aqueous [MgCl(OH)(H2O)4], octahedral, singlet by ωB97M-V/SMD//B3LYP-D4 with no outer waters -> Mg partial atomic charge (IAO) 1.63 e, IAO partial charge on coordinated Cl -0.88 e, IAO group charge averaged over the water ligands 0.04 e, q_IAO(OH ligand) -0.90 e, intrinsic atomic orbital (IAO) charge of the most positive hydrogen 0.429 e